Computed values

With r²SCAN on HSE06 geometries, we obtain for platinum incorporated on the aluminum sublattice in wurtzite AlN [P6₃mc] (charge +1, spin 1, about C3v symmetry, nucleus: N with 4 Al at 1.87 to 1.90 Å, 4.79 Å from the atom with the most spin, mean of 6 alike) a ¹⁴N NQCC of -0.11 MHz and an atomic spin population (Voronoi partitioning) of 0.019 electrons.